compound, system, theory, smallest adsorbate–substrate H–H separation [angstrom], net Bader charge of the adsorbed molecule [e]
bare (110) face of tungsten, "H2 adsorbed on a full inhibitor layer of trimethylamine (bound by NMe3 → C3H8N* + ½ H2; 3.4 per nm²), 1.48 nm² surface unit cell", r2SCAN+rVV10, 2.47, -0.01